Calculated properties

With r2SCAN+rVV10, we obtain for LaTeCl (Pnma, #62) a magnetic moment of 0.00 μB/atom.
With r²SCAN, we obtain for SiS2 (R3, #146) a magnetic moment of 0.00 μB/atom.
Calculations on LiVAs (Pnma, #62) with r²SCAN yield a magnetic moment of 0.00 μB/atom.
With r2SCAN+rVV10, we obtain for NbO2Br (P4/nmm, #129) a magnetic moment of 0.00 μB/atom.
Calculations on Li2CdS2 (P-3m1, #164) with r2SCAN+rVV10 yield a magnetic moment of 0.00 μB/atom.
With r2SCAN+D4, we obtain for WSb2O6 (P-3, #147) a magnetic moment of 0.00 μB/atom.
Calculations on Li8Sb3 (Immm) with r2SCAN+rVV10 yield a magnetic moment of 0.00 μB/atom.
With r²SCAN, we obtain for PdTl2 (Fm-3m) a magnetic moment of 0.00 μB/atom.
Calculations on LiMg2Hg2Al (Pmma, #51) with r²SCAN yield a magnetic moment of 0.00 μB/atom.
Calculations on Mg2InB3 (P-6m2, #187) with r²SCAN yield a magnetic moment of 0.00 μB/atom.
With r2SCAN+rVV10, we obtain for TlPbSF (R3m) a magnetic moment of 0.00 μB/atom.
Calculations on Y2TcSi2 (C2/m, #12) with r²SCAN yield a magnetic moment of 0.00 μB/atom.